Task: estimate the DFT (r2SCAN) result for Rh3Zn in Imm2 (+1.5% biaxial strain in the (100) plane, other dimensions held).
Answer: electronic DOS in a window of about ±0.2 eV centered on the Fermi energy 0.722 states/eV per atom, ⟨vF⟩ 4.126 10⁵ m/s and mean biaxial stress (tension positive) 7.751 GPa

Task: estimate the DFT (PBEsol) result for CrRb3Te4 in I-43m.
Answer: electronic DOS in a window of about ±0.2 eV centered on the Fermi energy 0.522 states/eV per atom, spin polarization near the Fermi level 99.80 % and maximum spin magnetic moment on a single atom 1.409 μB